* Fr4BiAsP4 [Fmm2]: PBEsol (remark: doubtful: the cell and its end members may not have kept one structure) energy of mixing from Fr2AsP2 and Fr2BiP2 in the Fmmm structure 2.480 meV/atom